DFT results

compound & system & functional & remark & result \\
\hline
hydroxylated monoclinic HfO2(-111), with 2.3 terminal OH, 2.3 bridging OH and 2.3 H2O per nm² & recoil ejection of Hf from the surface, one trajectory with 20.85 eV imparted along the outward normal to Hf lying 2.31 Å below the uppermost atom and held to the surface by 6 Hf-O bonds, 1.31 nm² surface cell at 0 K & r2SCAN molecular dynamics & may be off, as the trajectory didn't conserve energy well & polar ejection angle θ of HfO(OH)$_{2}$ at the moment of escape 41 deg; translational kinetic energy of HfO(OH)$_{2}$ parallel to the surface at the moment of escape 0.72 eV; KE_rot + KE_vib of HfO(OH)$_{2}$ as it clears the surface 2.22 eV; kinetic energy in the slab upon escape of the HfO(OH)$_{2}$ species 3.67 eV; maximum atomic displacement in the slab as the HfO(OH)$_{2}$ clears the surface 2.70 Å \\
rearranged form of amorphous SiO2 with free OH, then modified (added HF: 0.7 per nm²) & recoil ejection of SiF(OH) from the surface, kick along the outward normal to the group SiF(OH) as a whole, which has 2 Si-O bonds to the surface and whose Si lies 1.39 Å below the highest atom, 1.45 nm² cell at 0 K, one trajectory after a recoil of 18.65 eV & r2SCAN molecular dynamics & a learned potential made the glass & polar ejection angle θ of SiFO(OH) at the moment of escape 38 deg; translational kinetic energy of SiFO(OH) parallel to the surface at the moment of escape 0.43 eV; KE_rot + KE_vib of SiFO(OH) as it clears the surface 2.18 eV; kinetic energy in the slab upon escape of the SiFO(OH) species 1.95 eV; maximum atomic displacement in the slab as the SiFO(OH) clears the surface 1.47 Å \\